Ba2ZrTaO6 (barium zirconium tantalum oxide) (space group P4/mmm, tetragonal), under uniaxial strain of -2% in the [100] direction / DFT-PBEsol / D(E) averaged from about 0.2 eV below to about 0.2 eV above EF 0.179 states/eV per atom / strain energy 6.028 meV atom⁻¹ / uniaxial stress σ (positive in tension) -7.092 GPa
Ta2Nb2CN3 (space group I4/mmm, tetragonal), at a pressure of 10 GPa / optB88-vdW / D(E) averaged from about 0.2 eV below to about 0.2 eV above EF 0.451 states/eV per atom
MnFe7 intermetallic (space group Cmmm, orthorhombic), ε_biax = +1% in the (010) plane / DFT-PBEsol / D(E) averaged from about 0.2 eV below to about 0.2 eV above EF 1.018 states/eV per atom / spin polarization P close to the Fermi level 44.72 % / maximum atom-resolved spin moment 2.160 Bohr magnetons / strain energy 2.608 meV atom⁻¹ / avg. in-plane stress (+ = tension) 3.845 GPa
Mn3Fe3Si2 (space group P-6m2) / DFT-PBEsol / D(E) averaged from about 0.2 eV below to about 0.2 eV above EF 1.003 states/eV per atom / spin polarization P close to the Fermi level -10.37 % / maximum atom-resolved spin moment 1.413 Bohr magnetons
RuFe intermetallic (space group Cmmm, orthorhombic) / DFT-r2SCAN / D(E) averaged from about 0.2 eV below to about 0.2 eV above EF 0.802 states/eV per atom / average vF 4.454 10⁵ m/s / spin polarization P close to the Fermi level 18.05 % / maximum atom-resolved spin moment 3.056 Bohr magnetons
Cd4S2SeTe (space group I-4m2, tetragonal) / DFT-r2SCAN (remark: doubtful) / D(E) averaged from about 0.2 eV below to about 0.2 eV above EF 0.072 states/eV per atom
tungsten carbide (space group P6_3mc, hexagonal) / DFT-PBEsol / D(E) averaged from about 0.2 eV below to about 0.2 eV above EF 0.237 states/eV per atom
Nb4AsP3 (space group C2, monoclinic), uniaxially strained by -3% along [010], zero transverse strain / DFT-PBE (remark: doubtful) / D(E) averaged from about 0.2 eV below to about 0.2 eV above EF 0.114 states/eV per atom
RuCuAl4 (space group Cmmm), -1.5% biaxial strain in the (100) plane, other dimensions held / DFT-PBEsol / D(E) averaged from about 0.2 eV below to about 0.2 eV above EF 0.318 states/eV per atom / strain energy 6.960 meV atom⁻¹ / avg. in-plane stress (+ = tension) -5.479 GPa
actinium dihydride (space group Fm-3m, cubic) / LDA+SOC / D(E) averaged from about 0.2 eV below to about 0.2 eV above EF 0.301 states/eV per atom / average vF 5.649 10⁵ m/s
Ba2BiTaO6 (space group P4/mmm) / vdW-DF2 / D(E) averaged from about 0.2 eV below to about 0.2 eV above EF 0.090 states/eV per atom
AuSn4 intermetallic (space group Ccce, orthorhombic) / rSCAN / D(E) averaged from about 0.2 eV below to about 0.2 eV above EF 0.375 states/eV per atom
MoNbN2 (molybdenum niobium nitride) (space group P-6m2, hexagonal), [0001], [11-20] shear strain component = +2.25% / DFT-PBE / D(E) averaged from about 0.2 eV below to about 0.2 eV above EF 0.471 states/eV per atom / average vF 3.805 10⁵ m/s / strain energy 1.550 meV atom⁻¹ / tangential stress 2.196 GPa
CuVP2S6 (space group C2, monoclinic) / rev-vdW-DF2 / D(E) averaged from about 0.2 eV below to about 0.2 eV above EF 0.495 states/eV per atom / spin polarization P close to the Fermi level 98.46 % / maximum atom-resolved spin moment 1.878 Bohr magnetons
GeBiGaTe4 (space group I-4m2, tetragonal) / DFT (LDA) / D(E) averaged from about 0.2 eV below to about 0.2 eV above EF 0.613 states/eV per atom
NbMoS4 (niobium molybdenum sulfide) (space group P-6m2, hexagonal), under uniaxial strain of +0.75% in the [11-20] direction / GFN1-xTB (tight binding) / D(E) averaged from about 0.2 eV below to about 0.2 eV above EF 0.747 states/eV per atom / strain energy 0.393 meV atom⁻¹ / uniaxial stress σ (positive in tension) 0.853 GPa
Hf4AuCu intermetallic (space group C2/m, monoclinic), -3% (001) biaxial strain, out-of-plane dimension fixed / PBEsol+SOC / D(E) averaged from about 0.2 eV below to about 0.2 eV above EF 0.489 states/eV per atom
WTiO4 (space group Cmmm), +1% biaxial strain in the (010) plane / DFT-PBE / D(E) averaged from about 0.2 eV below to about 0.2 eV above EF 0.633 states/eV per atom
ZrPtSe3Te, sheet, +1% biaxial strain in its plane / DFT-PBEsol (remark: doubtful) / D(E) averaged from about 0.2 eV below to about 0.2 eV above EF 0.234 states/eV per atom
Heusler TiNi2In / DFT-PBEsol / D(E) averaged from about 0.2 eV below to about 0.2 eV above EF 0.866 states/eV per atom / average vF 2.867 10⁵ m/s
face-centered cubic ruthenium metal / DFT-PBE / D(E) averaged from about 0.2 eV below to about 0.2 eV above EF 1.113 states/eV per atom / average vF 6.649 10⁵ m/s / Hill-averaged shear modulus GH 182.4 GPa / E_VRH 456.6 GPa / elastic stiffness coefficient c11 467.5 GPa / elastic stiffness coefficient c12 225.8 GPa; vs experimental value: Ru (hcp, P63/mmc): shear modulus 173 GPa (298 K, annealed), Young's modulus 414 GPa (293 K, static)
CaGa6 (space group Pm-3m) / WC / D(E) averaged from about 0.2 eV below to about 0.2 eV above EF 0.230 states/eV per atom
Cu2SnMoSe6 (copper tin molybdenum selenide) (space group R3, rhombohedral) / RPBE / D(E) averaged from about 0.2 eV below to about 0.2 eV above EF 0.443 states/eV per atom
Ti4C3 (titanium carbide) (space group R-3m, rhombohedral), ε_biax = -3% in the (10-10) plane / DFT-PBEsol / D(E) averaged from about 0.2 eV below to about 0.2 eV above EF 0.671 states/eV per atom / strain energy 12.86 meV atom⁻¹ / avg. in-plane stress (+ = tension) -5.773 GPa